Computed values

compound & system & functional & remark & segregation energy from a substitutional site in bulk Ru (negative if bound) [eV] \\
\hline
hcp Ru (20-21)[1-210] symmetric tilt grain boundary containing Ti & solute on the roomiest Ru site, 0.72 nm² of boundary per solute atom & r2SCAN & this method missed its lab check & -0.49 \\